Formula & Symmetry & Theory & Result \\
\hline
Pt5Ag & Cmmm & EAM (force field) & GH 63.73 GPa; Young's modulus E in the Hill approximation 177.0 GPa; Poisson's ratio νH in the Hill approximation 0.389; longitudinal acoustic velocity (polycrystalline average) 4.190 km s⁻¹; polycrystalline shear wave velocity 1.789 km s⁻¹; Debye temperature derived from elastic moduli 243.8 K \\
In2Al3P5 & No. 5 & MACE-MPA-0 (machine-learned potential) & GH 40.36 GPa; Young's modulus E in the Hill approximation 105.2 GPa; Poisson's ratio νH in the Hill approximation 0.303; HV (empirical estimate) 6.094 GPa; longitudinal acoustic velocity (polycrystalline average) 6.512 km s⁻¹; polycrystalline shear wave velocity 3.459 km s⁻¹ \\
Cu4Hg2SiGeS4Se4 & No. 1 & MACE-MPA-0 (machine-learned potential) & GH 21.39 GPa; Young's modulus E in the Hill approximation 57.34 GPa; maximum phonon frequency at Γ (simulation cell) 427.0 cm⁻¹; E_mix (ref. Cu2HgGeS2Se2 and Cu2HgSiS2Se2, both C2) 1.331 meV/atom; Poisson's ratio νH in the Hill approximation 0.340; longitudinal acoustic velocity (polycrystalline average) 3.941 km s⁻¹ \\
YSc2N3 & No. 59 & PET-OMAD-S (machine-learned potential) & GH 142.6 GPa; Young's modulus E in the Hill approximation 339.9 GPa; Poisson's ratio νH in the Hill approximation 0.191; longitudinal acoustic velocity (polycrystalline average) 8.638 km s⁻¹; polycrystalline shear wave velocity 5.336 km s⁻¹; Debye temperature derived from elastic moduli 761.1 K \\
CdZn5Se4Te2 & No. 157 & DFT-PBEsol & GH 23.85 GPa; Young's modulus E in the Hill approximation 62.81 GPa; elastic constant C11 90.91 GPa; elastic constant C12 44.11 GPa; elastic constant C13 34.14 GPa; elastic constant C33 108.5 GPa \\
Cu2HgSnSe3S & No. 8 & MACE-MPA-0 (machine-learned potential) & GH 17.83 GPa; Young's modulus E in the Hill approximation 47.96 GPa; maximum phonon frequency at Γ (simulation cell) 275.4 cm⁻¹; E_mix (ref. Cu2HgSnSe4 and Cu2HgSnS4, both I-42m) 0.116 meV/atom; Poisson's ratio νH in the Hill approximation 0.345; longitudinal acoustic velocity (polycrystalline average) 3.533 km s⁻¹ \\
Ag3PtCu2Al10 & Amm2 & EAM (force field) & GH 38.22 GPa; Young's modulus E in the Hill approximation 102.4 GPa; maximum phonon frequency at Γ (simulation cell) 310.1 cm⁻¹; E_mix (ref. Ag2CuAl5 and Pt2CuAl5, both Cmmm) 33.61 meV/atom; Poisson's ratio νH in the Hill approximation 0.340; longitudinal acoustic velocity (polycrystalline average) 5.130 km s⁻¹ \\
ZnCdSn2O6 & No. 146 & MACE-MPA-0 (machine-learned potential) & GH 69.61 GPa; Young's modulus E in the Hill approximation 182.5 GPa; maximum phonon frequency at Γ (simulation cell) 663.0 cm⁻¹; E_mix (ref. ZnSnO3 and CdSnO3, both R3c) 9.428 meV/atom; Poisson's ratio νH in the Hill approximation 0.311; longitudinal acoustic velocity (polycrystalline average) 6.066 km s⁻¹ \\